Formula, Case, Functional, Remark, Log10 of the uptake rate on Ru(0001) over that on Si3N4 (150 °C), Log10 of the uptake rate on Ru(0001) over that on Si3N4 (250 °C), Log10 of the uptake rate on Ru(0001) over that on Si3N4 (350 °C)
"bare Ru(0001) vs. amorphous Si₃N₄ (4.3 nm⁻² NH₂, 4.3 nm⁻² NH)", "initial uptake of bis(ethylcyclopentadienyl)ruthenium after the inhibitor 1,2,4-triazole (100 Pa; a layer with a one-molecule gap in each cell wherever it stays), at 10 Pa precursor", transition-state theory on optB88-vdW//r2SCAN+rVV10 (no better than guessing on published processes), "r2SCAN+rVV10 missed its lab check on sticking probabilities; first steps on ideal surfaces, not a film's selectivity; one patch of a glass that a learned potential made; the slab has a lower form; this approach missed its lab check on selectivity; uptake on Ru(0001) may be too high; uptake on Si3N4 is rough", 20.4, 17.2, 18.2